Computed values

[GGA-PBEsol] magnesium sulphate (MgSO4) (space group I-4, tetragonal), +0.5% uniaxial deformation along [001]: lowest optical phonon at the zone centre (negative if imaginary) = 81.18 cm⁻¹